Task: estimate the DFT-r2SCAN result for the 151Eu Mössbauer effect in V4Eu3LaO16 (space group C222, orthorhombic).
Answer: mean IS (vs. EuF3) 1.4 mm/s